When CuAu-ordered In0.5Ga0.5P (space group P-4m2) is calculated with GFN1-xTB (tight binding), the lowest optical phonon at the zone centre (negative if imaginary) is 69.27 cm⁻¹.

We ran DFT-PBEsol on ZrTaN2 (space group P-6m2) and found that its lowest optical phonon at the zone centre (negative if imaginary) is 143.5 cm⁻¹.

When Al9ZnMnW (space group P-6m2) is calculated with SevenNet-0 (machine-learned potential), the lowest optical phonon at the zone centre (negative if imaginary) is -46.15 cm⁻¹.

We ran DFT-PBEsol on ScBi2FeO6 (space group R3) (remark: not the ground state) and found that its lowest optical phonon at the zone centre (negative if imaginary) is 83.48 cm⁻¹.

When AlInPSb (space group Pmm2) (under uniaxial strain of +1.2% in the [001] direction) is calculated with PBEsol+D3(BJ), the lowest optical phonon at the zone centre (negative if imaginary) is 59.29 cm⁻¹.

When A-La2O3 (under uniaxial strain of +1.5% in the [1-100] direction) is calculated with DFT-PBEsol, the lowest optical phonon at the zone centre (negative if imaginary) is 103.3 cm⁻¹.

When hcp Rh (space group P63/mmc) is calculated with BLYP, the lowest optical phonon at the zone centre (negative if imaginary) is 127.1 cm⁻¹.

We ran EAM (force field) on Ni3Pt3Fe2 (space group Pmmm) and found that its lowest optical phonon at the zone centre (negative if imaginary) is 82.49 cm⁻¹.